First-principles data

zinc-blende indium monobismuthide was studied in LDA (VWN), where its calculated band gap equals 0.00 eV.
Within MS2, a 2D form of GeS (germanium(II) sulfide) (under an in-plane biaxial strain of +1%) is found to have an energy relative to the unstrained cell of 0.911 meV/atom and a mean in-plane stress, positive in tension of 0.491 N/m.
Be2InN2Cl (space group P-6m2) was studied in PBEsol, where its calculated band gap equals 0.75 eV.
MnFeNi2 (space group Pmmm) (-3.6% strain applied along the [001] axis) was studied in PBE, where its calculated band gap equals 0.00 eV.
Within PBE, ScAl3N4 (space group Cc) is found to have a volume of 11.6 Å³ per atom.
Within PET-MAD-S 1.6 (machine-learned potential), Sn2Si3Ge5 (space group I-4m2) (remark: without LO-TO splitting) is found to have a top optical phonon of 382 cm⁻¹.
Within PBE, Sn3SiO8 (space group Immm) (biaxial ε∥ = +0.75%, (001) plane) is found to have a volume of 11.8 Å³ per atom.
LaInTe3 (space group P3m1) was studied in r2SCAN+D3(BJ), where its calculated band gap equals 0.68 eV.
Within PBEsol+U, BaCaHf2O6 (space group Fm-3m) is found to have a lowest optical phonon at the zone centre (negative if imaginary) of -188.2 cm⁻¹.
KNaBr2 (space group P-3m1) was studied in rSCAN (remark: doubtful: it includes the strain energy of another functional's geometry), where its energy of formation equals -1.93 eV per atom.
Within PBE, Mg3B5C (space group Amm2) is found to have a calculated band gap of 0.00 eV.
Sr2ZrSnO6 (space group P4/mmm) was studied in SevenNet-l3i5 (machine-learned potential), where its shear modulus (Hill average) equals 86.01 GPa, its Young's modulus (Hill average) equals 216.7 GPa, its elastic constant C11 equals 262.3 GPa, its elastic constant C12 equals 117.2 GPa, its elastic constant C13 equals 75.57 GPa and its elastic constant C33 equals 291.6 GPa.
CdZnO2 (space group Cm) (Cm order with 61% unlike pairs) was studied in PBEsol, where its calculated band gap equals 0.00 eV.
InAlO3 (space group R-3c) was studied in LDA, where its calculated smallest direct gap equals 2.062 eV.
Lu2Te3 (space group R-3c) was studied in r2SCAN, where its hole mass (harmonic mean over directions) equals 0.252 m_e.
SbMnO3 (space group P6_3/mmc) was studied in PBE, where its net moment equals 0.80 μB per atom.